Within r²SCAN+rVV10, the reaction SiCl2(g) + CH3* → CH2(SiHCl2)* (insertion in a surface bond) at a surface Si atom on otherwise hydrogen-covered (11-20) face of 4H-SiC (a neighbouring C is H-terminated, 1.07 nm² supercell) is found to have a Δμ⊥ per cell (TS minus unreacted surface, positive toward vacuum) of -0.24 e Å and a change in the cell's outward dipole with the products adsorbed, from the surface before the step of -0.32 e Å.